Within HSE06 hybrid DFT, orthorhombic TbLiO$_2$(100) [Pnma] (outermost layer O, subsurface Li, from the bulk band edges) (remark: 4f levels left out) is found to have an ionization energy of 7.0 eV.
Within HSE06 hybrid DFT, tetragonal ZrHfO$_4$(101) [I4$_1$md] (outermost layer 2 O, subsurface 2 O and Hf$_3$Zr, from the bulk band edges) is found to have an ionization energy of 8.3 eV.